Calculated properties

monoclinic Ga₂O₃, Li-vacancy pair (Li_Ga–Vac_O), charge -1, spin 1/2, on the O site with 3 Ga at a mean 1.91 Å and the Ga site with 6 O at a mean 2.00 Å, about C1 symmetry, nucleus: O with 3 Ga at 1.84 to 1.95 Å, 3.53 Å from the atom with the most spin by DFT-HSE06 (remark: this charge is never the stable one) -> smallest-magnitude principal value of the ¹⁷O hyperfine tensor -10.8 MHz, principal component of A(¹⁷O) with the second-largest magnitude -10.9 MHz, oxygen-17 hyperfine interaction tensor eigenvalue farthest from zero -17.8 MHz, A_iso^core(¹⁷O) 1.48 MHz
alpha-quartz SiO₂, Hf-Cu pair (Hf_Si–Cuᵢ), charge 0, spin 1/2, about C1 symmetry, nucleus: O with 2 Si at 1.63 to 1.64 Å and 1 Cu at 2.17 Å, 2.17 Å from the atom with the most spin by DFT-HSE06 (remark: this charge is never the stable one) -> smallest-magnitude principal value of the ¹⁷O hyperfine tensor -23.3 MHz, principal component of A(¹⁷O) with the second-largest magnitude -23.4 MHz, oxygen-17 hyperfine interaction tensor eigenvalue farthest from zero -29.6 MHz, A_iso^core(¹⁷O) 1.05 MHz
monoclinic ZrO₂, substitutional Rh on the Zr site, charge -2, spin 1/2, about C1 symmetry, nucleus: O with 2 Zr at 2.00 to 2.11 Å and 1 Rh at 2.15 Å, 2.15 Å from the atom with the most spin by DFT-HSE06 (remark: this charge is never the stable one) -> smallest-magnitude principal value of the ¹⁷O hyperfine tensor -22.2 MHz, principal component of A(¹⁷O) with the second-largest magnitude -22.3 MHz, oxygen-17 hyperfine interaction tensor eigenvalue farthest from zero -30.0 MHz, A_iso^core(¹⁷O) 1.26 MHz
ferroelectric orthorhombic HfO₂, La-H pair (La_Hf–Hᵢ), charge -1, spin 1/2, about C1 symmetry, nucleus: O with 4 Hf at 2.10 to 2.29 Å and 1 H at 2.22 Å, 2.22 Å from the atom with the most spin by DFT-HSE06 (remark: this charge is never the stable one; the electron may be partly the host's own) -> smallest-magnitude principal value of the ¹⁷O hyperfine tensor -24.9 MHz, principal component of A(¹⁷O) with the second-largest magnitude -25.0 MHz, oxygen-17 hyperfine interaction tensor eigenvalue farthest from zero -48.2 MHz, A_iso^core(¹⁷O) 5.84 MHz
sapphire (Al₂O₃), C-Zn pair (C_Al–Zn_Al), charge -1, spin 1/2, about C1 symmetry, nucleus: O with 1 C at 1.40 Å and 3 Al at 1.97 to 2.12 Å, 1.4 Å from the atom with the most spin by DFT-HSE06 -> smallest-magnitude principal value of the ¹⁷O hyperfine tensor -2.54 MHz, principal component of A(¹⁷O) with the second-largest magnitude -5.32 MHz, oxygen-17 hyperfine interaction tensor eigenvalue farthest from zero -41.2 MHz, A_iso^core(¹⁷O) 7.22 MHz
rutile GeO2 (P42/mnm), As on Ge's site next to F on O's site, charge +1, spin 1/2, about Cs symmetry, nucleus: O with 2 Ge at 1.88 to 1.89 Å and 1 As at 1.93 Å, 1.93 Å from the atom with the most spin, mean of 2 alike by DFT-HSE06 (remark: this charge is never the stable one) -> smallest-magnitude principal value of the ¹⁷O hyperfine tensor -99.4 MHz, principal component of A(¹⁷O) with the second-largest magnitude -100 MHz, oxygen-17 hyperfine interaction tensor eigenvalue farthest from zero -147 MHz, A_iso^core(¹⁷O) 11.2 MHz
anatase (TiO₂), substitutional Co on the Ti site, charge +2, spin 3/2, about C1 symmetry, nucleus: O with 1 Co at 1.76 Å and 2 Ti at 2.02 to 2.08 Å, 1.76 Å from the atom with the most spin by DFT-HSE06 (remark: a lower, rearranged state exists) -> smallest-magnitude principal value of the ¹⁷O hyperfine tensor 5.07 MHz, principal component of A(¹⁷O) with the second-largest magnitude 8.35 MHz, oxygen-17 hyperfine interaction tensor eigenvalue farthest from zero -34.5 MHz, A_iso^core(¹⁷O) 10.2 MHz
wurtzite ZnO (P63mc), Ag on Zn's site next to Na on Zn's site, charge -1, spin 1/2, about Cs symmetry, nucleus: O with 4 Zn at 1.96 to 1.98 Å, 4.9 Å from the atom with the most spin, mean of 2 alike by DFT-HSE06 (remark: sensitive to the k-mesh) -> smallest-magnitude principal value of the ¹⁷O hyperfine tensor -0.61 MHz, principal component of A(¹⁷O) with the second-largest magnitude -0.66 MHz, oxygen-17 hyperfine interaction tensor eigenvalue farthest from zero -5.01 MHz, A_iso^core(¹⁷O) 1.11 MHz
rutile SnO2 (P42/mnm), Sc on Sn's site, charge 0, spin 1/2, about Cs symmetry, nucleus: O with 2 Sn at 2.03 to 2.05 Å and 1 Sc at 2.09 Å, 2.95 Å from the atom with the most spin, mean of 2 alike by DFT-HSE06 -> smallest-magnitude principal value of the ¹⁷O hyperfine tensor 0.34 MHz, principal component of A(¹⁷O) with the second-largest magnitude 0.45 MHz, oxygen-17 hyperfine interaction tensor eigenvalue farthest from zero -12.3 MHz, A_iso^core(¹⁷O) 3.37 MHz
HfZrO4 (Pc), F on O's site next to Sc on Hf's site, polar orthorhombic phase, Hf and Zr in alternate (001) planes, charge +1, spin 1/2, on the O site with 2 Hf and 1 Zr at a mean 2.11 Å, about C1 symmetry, nucleus: O with 2 Zr at 2.16 to 2.27 Å and 1 Sc at 2.25 Å, with the most spin by DFT-HSE06 (remark: a lower, rearranged state exists) -> smallest-magnitude principal value of the ¹⁷O hyperfine tensor 74.2 MHz, principal component of A(¹⁷O) with the second-largest magnitude 75.4 MHz, oxygen-17 hyperfine interaction tensor eigenvalue farthest from zero -290 MHz, A_iso^core(¹⁷O) 104 MHz
c-In₂O₃, Mg-F pair (Mg_In–Fᵢ), charge -1, spin 1/2, on the In site with 6 O at a mean 2.18 Å, about C1 symmetry, nucleus: O with 1 Mg at 2.01 Å and 2 In at 2.18 to 2.26 Å, with the most spin by DFT-HSE06 (remark: a lower, rearranged state exists) -> smallest-magnitude principal value of the ¹⁷O hyperfine tensor 79.6 MHz, principal component of A(¹⁷O) with the second-largest magnitude 82.3 MHz, oxygen-17 hyperfine interaction tensor eigenvalue farthest from zero -311 MHz, A_iso^core(¹⁷O) 112 MHz
cubic Y2O3 (Ia-3), Sb on Y's site, charge +1, spin 1/2, on the Y site with 6 O at a mean 2.28 Å, about C3 symmetry, nucleus: O with 1 Sb at 2.22 Å and 3 Y at 2.29 to 2.35 Å, 2.22 Å from the atom with the most spin, mean of 3 alike by DFT-HSE06 (remark: this charge is never the stable one) -> smallest-magnitude principal value of the ¹⁷O hyperfine tensor -60.9 MHz, principal component of A(¹⁷O) with the second-largest magnitude -61.1 MHz, oxygen-17 hyperfine interaction tensor eigenvalue farthest from zero -114 MHz, A_iso^core(¹⁷O) 13.7 MHz